{"formula": "alpha-GaN", "case": "H_{i}-Sc_{Ga} complex, charge +1, atom: Ga with 4 N at 1.91 to 2.05 Å, 2.1 Å from the defect", "xc": "r2SCAN", "ground-state Bader charge of Ga [e]": 1.60, "Ga Bader charge variation ΔQ with respect to the perfect lattice [e]": -0.01}
{"formula": "hydroxylated β-Ga2O3(010) surface with 5.8 terminal and 5.8 bridging OH groups per nm²", "case": "surface Ga atom (bonded to 4 O, and to N of the adsorbate; 1.9 Å below the adsorbate-free surface's top heavy atom) beside the adsorbed product of the step O-Sn(NMe2)3* + H2O → O-Sn(NMe2)2(OH)* + HNMe2 (earlier: Sn(NMe2)4 binds at O-H and loses NMe2 as HNMe2), coverage = 0.73/nm2", "xc": "r²SCAN on r²SCAN+rVV10 geometries", "remark": "the product may have lower forms", "ground-state Bader charge of Ga [e]": 1.89, "net Bader charge of the core-ionized gallium atom, core-hole charge included [e]": 2.25}
{"formula": "zinc-blende GaP", "sg": "#216", "case": "Ge_{P} center, charge -1, atom: Ga with 1 Ge at 2.37 Å and 3 P at 2.37 Å, 2.4 Å from the defect", "xc": "r2SCAN", "ground-state Bader charge of Ga [e]": 0.64, "Ga Bader charge variation ΔQ with respect to the perfect lattice [e]": -0.16}